hydroxylated m-HfO$_2$($\bar{1}$11) with terminal and bridging OH coverages of 2.3 and 2.3 nm⁻², surface Hf atom (bonded to 7 O; 1.6 Å below the adsorbate-free surface's top heavy atom) beside intact adsorbed GeCl4, 0.76 nm⁻² coverage by r²SCAN ΔSCF on r²SCAN+rVV10 geometries (remark: its lab check passed, but had no case like this; its calibration, in a metal, may not carry over; at best metastable, as a reacted form is lower; less sure for a transition metal in a compound) => core-level Hf 4f7/2 binding energy (from the vacuum level of the adsorbate-free surface, calibrated to one measured line) 21.57 eV